DFT results

Q: What does HSE06 on r2SCAN geometries give for a Ga atom (bonded to 5 O; 3.00 Å from the defect) at interstitial H (charge -1; as H on metal; nearest metals Zn at 1.7 Å, In at 2.1 Å, Zn at 2.9 Å, Ga at 3.0 Å and In at 3.2 Å) in a-InGaZnO4 (remark: such values missed their lab check; a learned potential made the glass; usually not the lowest form at this charge; includes a lasting rearrangement of the glass)?
A: The C_Q(⁷¹Ga) is 8.1 MHz.